Calculated properties

1. InS2Sc (space group P63/mmc, #194), biaxial ε∥ = -3%, (0001) plane: r2SCANh ΔE vs. the undeformed cell 15.28 meV per atom, avg. in-plane stress (+ = tension) -3.795 GPa
2. Mn2RhIn (space group F-43m), on the lattice of Mn2CoIn: DFT-PBEsol (remark: without LO-TO splitting) highest phonon wavenumber at q = 0 (without LO–TO splitting) 262 cm-1
3. TiGeO4 (space group P21212): DD-RSH-CAM calculated band-gap energy 4.98 eV
4. F6LiRbZn (space group P312, #149), [0001] axis strained uniaxially by +0.75%: DFT (LDA) lowest optical phonon frequency at Γ (imaginary shown as negative) 17.36 cm-1